HSE06 predicts that Li2CeAcTe4 in P2/m has a computed Eg (direct) of 1.76 eV.